DFT results

Formula	Case	Method	Remark	Result
surface reaction SiH4_ad → SiH3_ad + H_ad on Si-terminated NbSi2(10-12) in the presence of 16.3 coadsorbed F per nm²	periodic surface cell of 1.53 square nanometres	harmonic transition-state theory on optB88-vdW//rev-vdW-DF2	the same calculation in rev-vdW-DF2 missed its lab check on clean surfaces' barriers; the surface itself rearranges; it may split as it lands; the layer has a lower arrangement that the search missed; the layer rearranges into a higher form than its reference, and a lower one may exist; may include a further rebuilding of the surface	log10(k_f/s⁻¹) at 200 °C -6.5; log10(k_f/s⁻¹) at 300 °C -3.4; log10(k_f/s⁻¹) at 400 °C -1.3
the reaction Ni(tmeda)Cl* → NiCl* + tmeda* on Ni(111)	tmeda: tetramethylethylenediamine	harmonic transition-state theory on RPBE//rev-vdW-DF2	only an estimate, as no saddle converged	log10(k_f/s⁻¹) at 200 °C -3.3; log10(k_f/s⁻¹) at 300 °C -0.4; log10(k_f/s⁻¹) at 400 °C 1.6; log10 of the reverse rate constant in s⁻¹ at 300 °C, per site at unit coverages 10.1
bond scission in HCOOH* to give HCO* and OH* on Ru(10-15) with a pre-existing C2H5 adlayer of density 5.9 nm⁻²	periodic surface cell of 1.35 square nanometres	harmonic transition-state theory on RPBE//rev-vdW-DF2	the layer rearranges into a higher form than its reference, and a lower one may exist; the layer has a lower arrangement that the search missed; the barrier may be too high, as the path starts above the reactants' lowest state; the search may have missed a lower arrangement of the layer; the reactant is unbound in this method, so this means little	log10(k_f/s⁻¹) at 200 °C 2.6; log10(k_f/s⁻¹) at 300 °C 4.2; log10(k_f/s⁻¹) at 400 °C 5.3
dissociation of adsorbed Al(C2H5)3 into adsorbed Al(C2H5)2 and C2H5 on mixed Al/Co-terminated CoAl(110) precovered with 14.3 aluminum atoms per nm²	periodic surface cell of 0.91 square nanometres	harmonic transition-state theory on rev-vdW-DF2	this method missed its lab check on clean surfaces' barriers; an adsorbed state may be short-lived; it may split as it lands; the saddle has no imaginary mode on a rigid slab; may be too fast, as any rise to the separated fragments isn't counted	log10(k_f/s⁻¹) at 200 °C 12.6; log10(k_f/s⁻¹) at 300 °C 12.7; log10(k_f/s⁻¹) at 400 °C 12.7
reaction Ti(CH3)2(NH3)Cp2* → Ti(CH3)2Cp2* + NH3* on N/Ti-terminated TiN(100)	-	harmonic transition-state theory on optB88-vdW//rev-vdW-DF2	the same calculation in rev-vdW-DF2 missed its lab check on barriers	log10(k_f/s⁻¹) at 200 °C 5.8; log10(k_f/s⁻¹) at 300 °C 7.0; log10(k_f/s⁻¹) at 400 °C 7.9; log10 of the reverse rate constant in s⁻¹ at 300 °C, per site at unit coverages 0.5
the reaction Ti(CH3CH(CH3)O)4* → Ti(CH3CH(CH3)O)3* + CH3CH(CH3)O* on Si/Ti-terminated C54-TiSi2(131) (axes a < b < c)	-	harmonic transition-state theory on optB88-vdW//rev-vdW-DF2	the same calculation in rev-vdW-DF2 missed its lab check on barriers; the barrier may be too low, as DFT didn't follow the whole path	log10(k_f/s⁻¹) at 200 °C 11.0; log10(k_f/s⁻¹) at 300 °C 11.3; log10(k_f/s⁻¹) at 400 °C 11.5; log10 of the reverse rate constant in s⁻¹ at 300 °C, per site at unit coverages -1.7; log10 of the probability of reaction per surface impingement from the gas at 300 °C 0.0
elementary step SiH2Cl2* → SiHCl2* + H* on NiSi(111) (Ni/Si termination, CO precoverage 8.6 nm⁻²)	periodic surface cell of 1.16 square nanometres	harmonic transition-state theory on optB88-vdW//rev-vdW-DF2	the same calculation in rev-vdW-DF2 missed its lab check on clean surfaces' barriers; the surface itself rearranges; the barrier may be too high, as the path starts above the reactants' lowest state	log10(k_f/s⁻¹) at 200 °C -3.9; log10(k_f/s⁻¹) at 300 °C -1.2; log10(k_f/s⁻¹) at 400 °C 0.7
SiFI3(a) → SiI3(a) + F(a) on CoSi2(110)-Co/Si	-	harmonic transition-state theory on RPBE//rev-vdW-DF2	the path may rise further; only an estimate, as no saddle converged; further bonds break past the saddle; the reactant is unbound in this method, so this means little	log10(k_f/s⁻¹) at 200 °C 12.3; log10(k_f/s⁻¹) at 300 °C 12.3; log10(k_f/s⁻¹) at 400 °C 12.3
bond-breaking step SiFCH3* → CH3* + SiF* on the Mo/Si-terminated (110) slab of tetragonal MoSi2	-	harmonic transition-state theory on RPBE//rev-vdW-DF2	-	log10(k_f/s⁻¹) at 200 °C 2.9; log10(k_f/s⁻¹) at 300 °C 4.4; log10(k_f/s⁻¹) at 400 °C 5.6; log10 of the reverse rate constant in s⁻¹ at 300 °C, per site at unit coverages 10.1
reaction Al(Me-amd)I* → AlI* + Me-amd* on Al/Cu-terminated θ-CuAl2(101)	Me-amd: N,N'-dimethylacetamidinate	harmonic transition-state theory on rev-vdW-DF2	this method missed its lab check on barriers	log10(k_f/s⁻¹) at 200 °C 3.5; log10(k_f/s⁻¹) at 300 °C 5.0; log10(k_f/s⁻¹) at 400 °C 6.0; log10 of the reverse rate constant in s⁻¹ at 300 °C, per site at unit coverages 7.9
the reaction Ir(acac)* → Ir(CH3C(O)CHC(CH2)O)* + H* on Ir(100)	acac: acetylacetonate	harmonic transition-state theory on RPBE//rev-vdW-DF2	-	log10(k_f/s⁻¹) at 200 °C 6.7; log10(k_f/s⁻¹) at 300 °C 7.8; log10(k_f/s⁻¹) at 400 °C 8.6; log10 of the reverse rate constant in s⁻¹ at 300 °C, per site at unit coverages 3.4
elementary step CH3CCHCCH2* → CH2CCHCCH2* + H* on the Al/Cu-terminated η2-CuAl(001) surface, with cell axes ordered b < c < a	-	harmonic transition-state theory on optB88-vdW//rev-vdW-DF2	the same calculation in rev-vdW-DF2 missed its lab check on barriers	log10(k_f/s⁻¹) at 200 °C 1.3; log10(k_f/s⁻¹) at 300 °C 3.2; log10(k_f/s⁻¹) at 400 °C 4.6; log10 of the reverse rate constant in s⁻¹ at 300 °C, per site at unit coverages 5.1
CH3CH(CH3)NCHCH* → CH3CH(CH3)N* + C2H2* on Al-terminated Ni2Al3(10-11)	-	harmonic transition-state theory on r²SCAN+rVV10//rev-vdW-DF2	the same calculation in rev-vdW-DF2 missed its lab check on barriers	log10(k_f/s⁻¹) at 200 °C 0.5; log10(k_f/s⁻¹) at 300 °C 2.7; log10(k_f/s⁻¹) at 400 °C 4.2; log10 of the reverse rate constant in s⁻¹ at 300 °C, per site at unit coverages -3.8
decomposition of surface-bound N2H4 to surface-bound NH2NH and H on Mo(110) with 1.8 coadsorbed CH2CHCHCH2 per nm²	periodic surface cell of 1.12 square nanometres	harmonic transition-state theory on RPBE//rev-vdW-DF2	the layer has a lower arrangement that the search missed	log10(k_f/s⁻¹) at 200 °C 9.5; log10(k_f/s⁻¹) at 300 °C 10.2; log10(k_f/s⁻¹) at 400 °C 10.6; log10 of the reverse rate constant in s⁻¹ at 300 °C, per site at unit coverages -0.7
the reaction Pt(CH3)3(Cp)* → Pt(CH2)(CH3)2(Cp)* + H* on Si-terminated PtSi(011) (axes b < a < c) precovered with 5.7 Cl per nm²	1.58 nm² cell	harmonic transition-state theory on RPBE//rev-vdW-DF2	the surface itself rearranges; the layer rearranges into a higher form than its reference, and a lower one may exist; may be too fast, as any rise to the separated fragments isn't counted; the reactant is unbound in this method, so this means little	log10(k_f/s⁻¹) at 200 °C -29.0; log10(k_f/s⁻¹) at 300 °C -22.0; log10(k_f/s⁻¹) at 400 °C -17.1
reaction Hf(CH3)2Cp2* + H* → Hf(CH3)Cp2* + CH4* on Hf/N-terminated HfN(100)	-	harmonic transition-state theory on RPBE//rev-vdW-DF2	an adsorbed state has a lower form, perhaps behind a barrier; further bonds break past the saddle	200 °C forward rate constant per site at unit coverages, log10(k/s⁻¹) -9.4; 300 °C forward rate constant per site at unit coverages, log10(k/s⁻¹) -5.7; 400 °C forward rate constant per site at unit coverages, log10(k/s⁻¹) -3.0
H elimination from adsorbed cyclo[CCHCHCHCHCH] to adsorbed cyclo[CCCHCHCHCH] plus adsorbed H on the Si-terminated Mo5Si3(110) surface	-	harmonic transition-state theory on r²SCAN+rVV10//rev-vdW-DF2	the same calculation in rev-vdW-DF2 missed its lab check on barriers	log10(k_f/s⁻¹) at 200 °C 5.3; log10(k_f/s⁻¹) at 300 °C 6.6; log10(k_f/s⁻¹) at 400 °C 7.4; log10 of the reverse rate constant in s⁻¹ at 300 °C, per site at unit coverages 0.3
the reaction MeCpH* → (MeCp)* + H* on Al-terminated D023-ZrAl3(110)	MeCpH: 1-methylcyclopentadiene	harmonic transition-state theory on optB88-vdW//rev-vdW-DF2	the same calculation in rev-vdW-DF2 missed its lab check on barriers	log10(k_f/s⁻¹) at 200 °C 5.3; log10(k_f/s⁻¹) at 300 °C 6.8; log10(k_f/s⁻¹) at 400 °C 7.9; log10 of the reverse rate constant in s⁻¹ at 300 °C, per site at unit coverages 2.1; log10 of the probability of reaction per surface impingement from the gas at 300 °C -1.0
TiCl4* + SiH3* → TiCl3* + SiH3Cl* on Ti5Si3(0001) (Si/Ti termination)	-	harmonic transition-state theory on r²SCAN+rVV10//rev-vdW-DF2	the same calculation in rev-vdW-DF2 missed its lab check on barriers; run without spin, with rev-vdW-DF2's change with spin added; the program warned about an electronic state; a much lower path may exist; only an estimate, as no saddle converged; further bonds break past the saddle	200 °C forward rate constant per site at unit coverages, log10(k/s⁻¹) -21.3; 300 °C forward rate constant per site at unit coverages, log10(k/s⁻¹) -15.1; 400 °C forward rate constant per site at unit coverages, log10(k/s⁻¹) -10.8; log10 of the reverse rate constant in s⁻¹ at 300 °C, per site at unit coverages -22.3
surface step Rh(CH3C(O)CHC(CH2)O)(CO)2* → Rh(CO)2* + CH3C(O)CHC(CH2)O* on the Rh(100) surface	-	harmonic transition-state theory on rev-vdW-DF2	this method missed its lab check on barriers	log10(k_f/s⁻¹) at 200 °C 8.7; log10(k_f/s⁻¹) at 300 °C 9.5; log10(k_f/s⁻¹) at 400 °C 10.0; log10 of the reverse rate constant in s⁻¹ at 300 °C, per site at unit coverages 8.4
AlH2(N(CH3)2)* → AlH(N(CH3)2)* + H* on Al-terminated NiAl(100)	-	harmonic transition-state theory on r²SCAN+rVV10//rev-vdW-DF2	the same calculation in rev-vdW-DF2 missed its lab check on barriers	log10(k_f/s⁻¹) at 200 °C 8.8; log10(k_f/s⁻¹) at 300 °C 9.6; log10(k_f/s⁻¹) at 400 °C 10.2; log10 of the reverse rate constant in s⁻¹ at 300 °C, per site at unit coverages 10.1; log10 of the probability of reaction per surface impingement from the gas at 300 °C 0.0
the reaction TiF2* → TiF* + F* on Al-terminated γ-TiAl(110) precovered with 17.5 Al per nm²	1.37 nm² cell	harmonic transition-state theory on RPBE//rev-vdW-DF2	-	log10(k_f/s⁻¹) at 200 °C 7.7; log10(k_f/s⁻¹) at 300 °C 8.6; log10(k_f/s⁻¹) at 400 °C 9.3; log10 of the reverse rate constant in s⁻¹ at 300 °C, per site at unit coverages 9.1
reaction Sc(acac)3* → Sc(acac)2* + acac* on Al/Sc-terminated Al3Sc(111) precovered with 15.3 Al per nm²	2.03 nm² cell, acac: acetylacetonate	harmonic transition-state theory on r²SCAN+rVV10//rev-vdW-DF2	the same calculation in rev-vdW-DF2 missed its lab check on clean surfaces' barriers; the surface itself rearranges; an adsorbed state may be short-lived; the barrier may be far too high, as the path may not begin at the reactant's lowest pose; DFT didn't follow the whole path; may be too fast, as any rise to the separated fragments isn't counted	log10(k_f/s⁻¹) at 200 °C 7.3; log10(k_f/s⁻¹) at 300 °C 8.4; log10(k_f/s⁻¹) at 400 °C 9.2
reaction Al(N(CH3)2)3* → Al(N(CH3)2)2* + N(CH3)2* on Al-terminated RuAl(100) precovered with 1.9 dmbd per nm²	1.61 nm² cell, dmbd: 2,3-dimethylbutadiene	harmonic transition-state theory on optB88-vdW//rev-vdW-DF2	the same calculation in rev-vdW-DF2 missed its lab check on clean surfaces' barriers; the layer rearranges into a higher form than its reference, and a lower one may exist; may be too fast, as any rise to the separated fragments isn't counted	log10(k_f/s⁻¹) at 200 °C -8.3; log10(k_f/s⁻¹) at 300 °C -5.3; log10(k_f/s⁻¹) at 400 °C -3.3; log10(s_r) at 300 °C, with s_r the reactive sticking coefficient without blocking by the layer -14.3